Within our DFT code (PBE, five facets), Pd3Hf in the L1_2 structure at hafnium richness 0.73 is found to have a contribution of {100} facets to the total surface area of 18.3 %, an area fraction of the dominant facets of 77.3 %, a spread of work function values of 129 meV and an average surface stress f of 1.71 N/m.

Within r²SCAN, the (100) surface plane of V-phase Ti4Ni4Si7 (remark: on (100), nearest to Ti) is found to have a r2SCAN activation energy for dissociation of adsorbed H2 of 0.16 eV and an ETS(H2 dissociation, r²SCAN) of -0.25 eV.

MoS2: monolayer MoS2 with 3 O added, structure 8b0dd1 was studied in r²SCAN, where its net change in energy since the start equals -1.25 eV.

FeCoAs in P-62m was studied in r²SCAN, where its magnetic moment equals 0.00 μ_B/atom.

strained Si with [Ga] = 1×10¹⁷ cm⁻³ and ε = +0.3% was studied in VASP (PBEsol) (remark: the next with an even envelope), where its energy splitting to the next level equals 20.0 meV.

La2HfSe5 in Pnma was studied in r²SCAN, where its mass density equals 7.06 g/cc, its E_hull (compound itself excluded from the hull) equals -4 meV atom⁻¹ and its cohesive energy per atom equals 5.41 eV/atom.

Within r²SCAN, Ba5NiPd3Cu in P63mc is found to have a theoretical E_gap of 0.00 eV.

Within HSE, NaLi3I3Cl in Pm-3m is found to have a theoretical E_gap of 5.18 eV.